[PET-OMat-S (machine-learned potential)] Zn3ScS4 (zinc scandium sulfide) (space group Cmmm, no. 65): formation energy from the elements = -0.83 eV/atom
[r2SCAN+rVV10] Zr4CoCu intermetallic (space group Cmmm, no. 65): formation energy from the elements = -0.11 eV/atom
[DFT (PBEsol)] GaAl2P2As (space group I-4m2, no. 119): formation energy from the elements = -0.47 eV/atom
[HSE06 hybrid DFT] ZrTi2O (space group Cmmm): formation energy from the elements = -1.51 eV/atom
[TPSS] ZrNbZn6 intermetallic (space group P4/mmm, no. 123): formation energy from the elements = -0.22 eV/atom
[SevenNet-0 (machine-learned potential)] La2Pd2PAsO2 (space group P4mm, no. 99) (remark: doubtful: it relaxed to a cell whose proportions differ from the given one's by over 8%): formation energy from the elements = -1.84 eV/atom
[r2SCAN+D4] NaH2I (space group P2_1/m, no. 11): formation energy from the elements = -0.80 eV/atom
[r2SCAN meta-GGA] Heusler HfRh2Al: formation energy from the elements = -1.07 eV/atom
[DFT (PBEsol)] RhAl6Ge2 (rhodium aluminum germanide) (space group P-62m, no. 189): formation energy from the elements = -0.29 eV/atom
[DFT (PBEsol)] BaB2SiTe6 (space group P1): formation energy from the elements = -0.24 eV/atom
[r2SCAN meta-GGA] CsTlInNbTe4 (space group I222, no. 23): formation energy from the elements = -0.60 eV/atom
[SG4] KCuS (potassium copper sulfide) (space group P-6m2, no. 187): formation energy from the elements = -0.64 eV/atom
[DFT (PBEsol)] PdAl4Si (palladium aluminum silicide) (space group R-3m, no. 166): formation energy from the elements = -0.31 eV/atom
[r2SCAN meta-GGA] Au3Ga3S3Te2Se (space group P31m) (remark: doubtful: it includes the strain energy of another functional's geometry): formation energy from the elements = -0.30 eV/atom
[DFT (PBEsol)] NbRuBi intermetallic (space group F-43m, no. 216): formation energy from the elements = -0.06 eV/atom
[WC] ScAgAlSn (space group Pmmm) (remark: doubtful: it includes the strain energy of another functional's geometry): formation energy from the elements = -0.42 eV/atom
[SCAN] Pb2CdSnSe4 (lead cadmium tin selenide) (space group R3m, no. 160) (remark: doubtful: it includes the strain energy of another functional's geometry): formation energy from the elements = -0.51 eV/atom
[HSE06+D3(BJ)] Ta2NbTiS8 (tantalum niobium titanium sulfide) (space group Pmm2, no. 25) (remark: doubtful: the cell isn't fully relaxed): formation energy from the elements = -1.32 eV/atom
[HSE06 hybrid DFT] SnAu2InSb2 (tin gold indium antimonide) (space group P-4m2, no. 115) (remark: doubtful: it includes the strain energy of another functional's geometry): formation energy from the elements = -0.03 eV/atom
[r2SCAN meta-GGA] NbWSi2C4 (space group P3m1, no. 156): formation energy from the elements = 0.05 eV/atom
[optPBE-vdW] ZrTi3Zn2N2 (zirconium titanium zinc nitride) (space group Pm, no. 6): formation energy from the elements = -1.06 eV/atom
[DFT (PBEsol)] BeZnCd2Se4 (space group P-42m): formation energy from the elements = -0.61 eV/atom
[r2SCAN meta-GGA] InGeSb2 (space group R-3m): formation energy from the elements = 0.09 eV/atom
[DFT (PBEsol)] NbTi2CN2 (space group Amm2, no. 38): formation energy from the elements = -1.01 eV/atom